C-type yttrium oxide, substitutional K impurity at the Y site, Wyckoff position 8a at (0, 0, 0), chemical potentials most favourable to the defect by r2SCAN with HSE06 band edges (remark: further charges may be stable) → E_form (EF at midgap) 0.74 eV
GdYCu2O2S2 (P4mm) by r2SCAN with spin–orbit coupling → gadolinium orbital moment m_orb for S ∥ c 0.017 Bohr magnetons, mL(Gd) with spins along the a direction 0.016 Bohr magnetons
Ba3AlF9 (Pnma), interstitial Ba by r2SCAN with HSE06 band edges → unpaired-spin count for q = 0 0.00
wurtzite cadmium selenide, substitutional Ti impurity at the Cd site by DD-RSH-CAM → transition level ε(2+/1+) measured from the VBM 0.34 eV, transition level ε(2+/1+) measured down from the CBM 1.77 eV, transition level ε(1+/0) measured from the VBM 1.53 eV, transition level ε(1+/0) measured down from the CBM 0.58 eV [experimental value: CdSe (P63mc): defect level above the valence band = 1.69 eV (for Ti, donor (0/+), substitutional on cation site)]
Ag2PdF6 (P42/mnm), free holes by r2SCAN with spin–orbit coupling (remark: The undoped crystal's own electrons and holes change the coefficient by 10 μV/K or more up to 10¹⁸ per cm³ at 600 K and up to 10²⁰ at 900 K, and the second set's often at heavier doping and lower temperature too. Those values, of which some even have their sign reversed, hang on the gap, and on giving electrons and holes the same relaxation time. r2SCAN usually makes a gap too narrow; The holes are so heavy that they may hop rather than move in bands, which the calculation assumes) → Seebeck coefficient α for a doping density of 1e+19/cm³ at 900 K 44 uV/K
cadmium antimonide (Pbca) by AM05 → formation energy per atom -0.02 eV atom⁻¹ [experimental value: formation enthalpy = -14.4 kJ/mol (298 K)]
CsHgRhF6 (P312) by r2SCAN → modulus of the mercury nuclear quadrupole coupling e²Qq/h 152 MHz, maximum mercury nuclear quadrupole resonance (NQR) frequency 76.2 MHz
FrPoF6 (R-3m) by r2SCAN → net magnetic moment μ 0.00 μB per atom
ZnCrF6 (R-3) by r2SCAN with spin–orbit coupling → MCA constant -0.61 MJ/m³, magnetocrystalline anisotropy energy -0.36 meV per magnetic atom
monolayer BiOI on Ag(111) by r2SCAN+rVV10 with HSE06 band edges (remark: this method failed a lab check: a barrier's change between two contacts, against spectra) → Ec − EF at the interface -0.665 eV
Fe2Co3Ge (P-3m1) by r2SCAN with spin–orbit coupling → MCA constant -0.23 MJ/m³, magnetocrystalline anisotropy energy -0.020 meV per magnetic atom
manganese(IV) sulfate (P-1) by r2SCAN+U+rVV10 → second-order elastic constant C24 5.0 GPa, second-order elastic constant C25 -0.2 GPa, second-order elastic constant C26 -1.3 GPa, second-order elastic constant C34 -4.2 GPa, second-order elastic constant C35 -7.8 GPa, second-order elastic constant C36 -1.0 GPa